Computed values

According to hybrid DFT (HSE06), LaCuO3 (R-3c) (+2.4% uniaxial strain along [11-20], other dimensions held) (remark: doubtful: the cells may differ in a second way, such as a distortion that only some of them made, so their differences needn't come from the stated change) has a N(E) within ~0.2 eV of EF of 0.104 states/eV per atom, an energy difference ΔE with respect to the unstrained lattice of -27.89 meV atom⁻¹ and a σ (uniaxial, tension positive) of -4.811 GPa.

According to DFT (r2SCAN), Y4MgAg (P4/mmm) has a N(E) within ~0.2 eV of EF of 1.584 states/eV per atom, an unscreened plasma energy averaged over polarisation directions of 2.646 eV, an unscreened plasma energy in the basal plane of 2.856 eV, a Drude plasma energy ħω_p along the c axis of 2.167 eV, a direction-averaged resistivity scaling figure of merit (ρ0λ) of 16.29 10⁻¹⁶ Ω m² and a resistivity–mean free path product in the basal plane of 14.38 10⁻¹⁶ Ω m².

According to TM, Ta7W (Cmmm) has a N(E) within ~0.2 eV of EF of 1.183 states/eV per atom.

At the DFT (r2SCAN) level, ZrTiMo2Si2 (P4mm) shows a N(E) within ~0.2 eV of EF of 0.600 states/eV per atom.

According to DFT (PBEsol), MoW3 (Immm) (-1% biaxial strain in the (010) plane) has a N(E) within ~0.2 eV of EF of 0.490 states/eV per atom, a mean Fermi speed of 7.411 10⁵ m/s, an energy difference ΔE with respect to the unstrained lattice of 5.418 meV atom⁻¹ and an average in-plane stress (σxx + σyy)/2 (tensile > 0) of -5.718 GPa.

According to optPBE-vdW, Ru5Ge (P-3m1) has a N(E) within ~0.2 eV of EF of 1.266 states/eV per atom.

At the TM level, TaPt2SSe5 (P3m1) (-0.8% biaxial strain in the (0001) plane) shows a N(E) within ~0.2 eV of EF of 0.248 states/eV per atom.

At the r2SCAN+SOC level, W4PdSi5 (P4/mmm) shows a N(E) within ~0.2 eV of EF of 0.635 states/eV per atom.

According to mBEEF, TiW2Al2 (P4/mbm) has a N(E) within ~0.2 eV of EF of 0.351 states/eV per atom.

At the DFT (PBEsol) level, CdNbPt2 (P4/mmm) shows a N(E) within ~0.2 eV of EF of 0.405 states/eV per atom and a mean Fermi speed of 6.282 10⁵ m/s.

At the PBEsol+SOC level, Ca3Al4Sn2 (P-62m) (remark: doubtful) shows a N(E) within ~0.2 eV of EF of 0.327 states/eV per atom.

According to hybrid DFT (HSE06), ScWO4 (Cmmm) (on the lattice of DyWO4) (remark: doubtful: the cells may be in different spin or electronic states, so their differences needn't come from the stated change) has a N(E) within ~0.2 eV of EF of 0.467 states/eV per atom.

According to DFT (PBEsol), Zr2Mg (I4/mmm) has a N(E) within ~0.2 eV of EF of 0.782 states/eV per atom, a mean Fermi speed of 3.313 10⁵ m/s, an unscreened plasma energy averaged over polarisation directions of 3.903 eV, an unscreened plasma energy in the basal plane of 4.159 eV, a Drude plasma energy ħω_p along the c axis of 3.331 eV and a direction-averaged resistivity scaling figure of merit (ρ0λ) of 14.80 10⁻¹⁶ Ω m².

According to DFT (r2SCAN), TiCoGe (P-62m) has a N(E) within ~0.2 eV of EF of 0.593 states/eV per atom, a spin polarisation near the Fermi level of 11.33 % and a largest local magnetic moment (spin contribution) of 0.670 μ_B.

According to DFT (PBEsol), Ti4CN3 (Pmmm) has a N(E) within ~0.2 eV of EF of 0.384 states/eV per atom, a G_Hill of 208.1 GPa, a Young's modulus (Voigt–Reuss–Hill average) of 504.8 GPa, a ν_VRH of 0.213, a longitudinal wave velocity of the polycrystalline aggregate of 10.28 km s⁻¹ and an aggregate shear-wave velocity VS of 6.205 km s⁻¹.

According to DFT (PBEsol), CsCl-type CoGa has a N(E) within ~0.2 eV of EF of 0.707 states/eV per atom, a mean Fermi speed of 2.673 10⁵ m/s, a G_Hill of 75.33 GPa, a Young's modulus (Voigt–Reuss–Hill average) of 201.0 GPa, an elastic stiffness constant C11 of 250.0 GPa and an elastic stiffness constant C12 of 178.4 GPa.

At the DFT (r2SCAN) level, HfMnRuRh (F-43m) shows a N(E) within ~0.2 eV of EF of 0.621 states/eV per atom, a mean Fermi speed of 2.918 10⁵ m/s, a spin polarisation near the Fermi level of 67.72 % and a largest local magnetic moment (spin contribution) of 3.965 μ_B.

At the vdW-DF-C09 level, L12 Pt3Sn (Pm-3m) shows a N(E) within ~0.2 eV of EF of 0.312 states/eV per atom and a mean Fermi speed of 3.036 10⁵ m/s.

At the DFT (PBEsol) level, SnSi3 (P-6m2) (+1% uniaxial strain along [0001], other dimensions held) shows a N(E) within ~0.2 eV of EF of 0.124 states/eV per atom, an energy difference ΔE with respect to the unstrained lattice of 1.193 meV atom⁻¹ and a σ (uniaxial, tension positive) of 1.611 GPa.

According to DFT (r2SCAN), TaVMo2 (C2/m) has a N(E) within ~0.2 eV of EF of 0.821 states/eV per atom, a mean Fermi speed of 5.373 10⁵ m/s, an unscreened plasma energy averaged over polarisation directions of 7.488 eV and a direction-averaged resistivity scaling figure of merit (ρ0λ) of 6.076 10⁻¹⁶ Ω m².

At the mBEEF level, Ti3Al (Pmmn) shows a N(E) within ~0.2 eV of EF of 0.826 states/eV per atom.

According to AM05, NbCoPd (Imm2) has a N(E) within ~0.2 eV of EF of 0.723 states/eV per atom and a mean Fermi speed of 2.913 10⁵ m/s.

At the optB88-vdW level, TiMoSi (Fmmm) shows a N(E) within ~0.2 eV of EF of 0.864 states/eV per atom.

At the DFT (r2SCAN) level, MnAg2 (P4/nmm) (remark: not the ground state) shows a N(E) within ~0.2 eV of EF of 0.513 states/eV per atom, a G_Hill of 33.92 GPa, a Young's modulus (Voigt–Reuss–Hill average) of 87.45 GPa, an elastic stiffness constant C11 of 151.7 GPa, an elastic stiffness constant C12 of 26.79 GPa and an elastic stiffness constant C13 of 51.57 GPa.